With ωB97M-V/SMD//B3LYP-D4 with no outer waters, we obtain for [Hf(C2H4NO2)(OH)(H2O)4]²⁺(aq) (pentagonal bipyramidal, singlet, ligand bound by 1 O on N and 1 carbonyl O, protonated at amide N; ligand, in any protonation state: acetohydroxamate) a HOMO energy of -9.601 eV, a LUMO eigenvalue (state may have diffuse character) of 0.400 eV, a continuum solvation energy of -897.6 kJ mol⁻¹ and a μ (center-of-mass origin) of 12.48 D.

With ωB97M-V/SMD//B3LYP-D4 with no outer waters, we obtain for [Ru(C3H2O4)2(OH)(H2O)]²⁻(aq) (octahedral, doublet, ligand bound by 4 carboxyl O; ligand, in any protonation state: malonate) a HOMO energy of -8.349 eV, a LUMO eigenvalue (state may have diffuse character) of 0.034 eV, a continuum solvation energy of -761.9 kJ mol⁻¹ and a μ (center-of-mass origin) of 7.25 D.